lead tin selenide PbSn₃Se₈ in Cmmm by DFT-PBE → DOS within ~0.4 eV of E_F 0.484 states/eV per atom
lithium nickel oxide in R-3m, at 10 GPa by CHGNet 0.3.0 (machine-learned potential) → volume 8.0 Å³/atom
magnesium cadmium zinc oxide MgCd₂Zn₃O₆ in R3 by DFT-PBE → unit-cell parameter a 5.903 angstrom, cell parameter along the c axis 16.45 angstrom, calculated density 5.433 g/cm^3, avg. NN distance r_NN 2.025 angstrom
lanthanum bismuth aluminum oxide LaBiAl₂O₆ in I-42m by HSE06@PBE → calculated electronic band gap 3.86 eV
yttrium scandium titanium oxide YScTi₂O₆ in P2₁/c by DFT-PBEsol → avg. NN distance at the Ti site (4 neighbors) 2.016 angstrom
zirconium tungsten titanium silicide Zr₂W₃Ti₃Si₈ in Pmm2, uniaxial [001] strain of +1% by DFT-PBE → calculated electronic band gap 0.00 eV
Pb2SeTe in P3m1 by DFT-PBE → lowest q = 0 optical phonon frequency ν_opt (minus sign if imaginary) 29.51 cm^-1
carbon dioxide in P6₂22 by AM05 (remark: doubtful) → reciprocal of the direction-averaged inverse hole effective mass 1.671 mₑ
MgGeN2 in P3m1 by DFT-PBEsol (remark: doubtful: two programs disagree under PBEsol) → heat of formation -0.45 eV atom⁻¹
lanthanum iron aluminum oxide La₂FeAlO₆ in C2/m by DFT (LDA) → net magnetization 0.50 μB per atom
KF, sheet by DFT-r2SCAN → ionization energy 6.30 eV
ordered Mg₀.₅Zn₀.₅ in P6₃/mmc, (0001) biaxial strain, ε = +1% by DFT-PBEsol → volume 17.6 Å³/atom
Lu₆AuIn intermetallic in Pm-3 by DFT-PBE → DOS within ~0.2 eV of E_F 1.121 states/eV per atom
titanium chromium aluminum nitride Ti₄CrAlN₂ in P-6m2, uniaxial [0001] strain of +0.5% by DFT-r2SCAN → DOS within ~0.2 eV of E_F 0.540 states/eV per atom, spin polarization around the Fermi energy 13.17 %, highest spin magnetic moment among all atomic sites 2.920 μB
strontium hafnate in P4/mbm by DFT-PBEsol → heat of formation -3.47 eV atom⁻¹ [measured: SrHfO3 (monoclinic): formation enthalpy -1827 kJ/mol]
cobalt nickel silicide Co₄NiSi₁₀ in R-3m by DFT-PBEsol → volume 12.6 Å³/atom